Mo substituting for Al at the Σ5 (310)[001] symmetric tilt grain boundary in L12 Al3Sc, 1.89 solute atoms per nm² / r²SCAN / shortest Mo-Al distance 2.58 Å / shortest Mo-Sc distance 3.08 Å / expansion normal to the boundary, relative to the clean one 0.00 Å